crystal; space group; functional; result
wurtzite LaN; P6_3mc, No. 186; G₀W₀@r²SCAN (with r²SCAN's spin-orbit coupling added); "calculated minimum direct band gap (G0W0+SOC) 2.54 eV; calculated direct QP gap minus fundamental QP gap (G_0W_0, SOC included) 0.11 eV"
Ag2GeSeS2 (110); Cc, No. 9; r2SCAN meta-GGA; E_surf 0.3 J/m^2
PdZr2; Cmcm, No. 63; r2SCAN meta-GGA; E_f -0.4 eV atom⁻¹
Sn3TiO8; Immm, No. 71; r²SCAN+rVV10; "density 6.35 g/cm^3; E_compound − E_competing phases 26 meV/atom; cohesive energy 5.46 eV atom⁻¹"